First-principles data

ωB97X-D3(BJ) run on gaseous WH2(CH3CH2O)Cp finished: dipole moment = 1.75 D